Calculations on hexagonal N2 Ta3 in P6₃/mmc (no spin) with r2SCAN yield a formation energy of -0.98 eV per atom.